{"formula": "Fe5Al3", "sg": "Cmmm", "case": "-1.5% strain applied along the [001] axis", "xc": "GGA-PBEsol", "a [angstrom]": 5.662, "unit-cell parameter b [angstrom]": 7.971, "lattice constant c [angstrom]": 3.916, "ρ [g cm⁻³]": 6.768, "mean nearest-neighbor separation [angstrom]": 2.406, "minimum distance from Fe to its nearest neighbors [angstrom]": 2.381}